Computed values

Compound; Symmetry; Method; Remark; Formation energy per atom [eV/atom]
PtPdSi2; P2_1/m; SCAN; doubtful: it includes the strain energy of another functional's geometry; -0.72